{"formula": "La3In", "sg": "I4/mmm", "xc": "DFT-r2SCAN", "ε_2^inter(0.5 eV)": 69, "ε_2^inter(0.75 eV)": 52, "ε_2^inter(1 eV)": 44, "ε_2^inter(1.25 eV)": 40, "ε_2^inter(1.5 eV)": 40, "ε_2^inter(2 eV)": 22}
{"formula": "Sc6CuZn5", "sg": "Cmmm", "xc": "DFT-r2SCAN", "ε_2^inter(3 eV)": 11, "ε_2^inter(5 eV)": 8.3}